Computed values

Q: What does revPBE give for ZrHfSiGeO8 (I-4) (remark: doubtful: it includes the strain energy of another functional's geometry)?
A: The energy of mixing from HfZrGe2O8 and HfZrSi2O8 in the I-4 structure is 5.378 meV/atom.